Computed values

Compound & Symmetry & System & Method & Remark & Surface energy γ [J/m2] & experiment \\
\hline
Cu2PtGa & P4/mmm & (212) surface & DFT-r2SCAN & - & 1.4 & - \\
ordered PbZr0.625Ti0.375O3(100) surface & Pm, #6 & - & DFT-r2SCAN & may be polar & 1.3 & - \\
Ta3Fe8Ga(0001) surface & P3m1, #156 & - & DFT-r2SCAN & - & 2.1 & - \\
PmAu5 & F-43m & (111) surface & DFT-r2SCAN & - & 0.9 & - \\
La6Rh3Au(122) surface & Amm2, #38 & - & DFT-r2SCAN & - & 0.8 & - \\
AgPN2(213) surface & I-42d, #122 & - & r2SCAN+rVV10 & may be polar & 1.9 & - \\
Cu5Sn2Te7(31-1) surface & C2, #5 & - & DFT-r2SCAN & - & 0.4 & - \\
CaPtSi3(110) surface & I4mm, #107 & - & DFT-r2SCAN & - & 1.1 & - \\
CsI5(101) surface & Cmcm, #63 & - & r2SCAN+rVV10 & - & 0.1 & - \\
GaSn16(BF4)7F28(20-1) surface & Cm, #8 & - & r2SCAN+rVV10 & - & 0.2 & - \\
anatase-type zirconia(213) surface & - & - & DFT-r2SCAN & - & 1.2 & ZrO2 (amorphous): mean surface energy 0.7 J/m² (surface enthalpy, derived from experimental data) \\
Hf2ZrAlN(011) surface & Cmcm, #63 & - & DFT-r2SCAN & - & 2.1 & - \\
Zr6Co2N(001) surface & C2/m, #12 & - & DFT-r2SCAN & - & 1.7 & - \\
Mg3TeO6 & R-3 & (01-12) surface & DFT-r2SCAN & - & 1.4 & - \\
HfRh3Ge2(11-20) surface & P6_3/mmc, #194 & - & DFT-r2SCAN & - & 1.8 & - \\
La5Ga2Bi(114) surface & I4/mcm, #140 & - & r2SCAN+rVV10 & - & 0.9 & - \\